Computed values

the aqueous cleavage of the Si-N bond of Si(NH2)F2-NH2 (a cluster model of silicon nitride) by F⁻, 3 further explicit waters, etchant at 1 mol/L, associative path by DLPNO-CCSD(T)/CBS//B3LYP-D4 plus ωB97M-V/SMD solvation (remark: this method missed its lab check; ωB97M-V's Si-N barriers are far below those from measured etch rates) => Gibbs free energy of activation ΔG‡ at 25 °C for the greatest climb from the reactants or any previously reached minimum 61.5 kJ mol⁻¹, common logarithm of the transition-state theory (TST) rate per bond per second in 1 molar etchant at 25 °C 2.0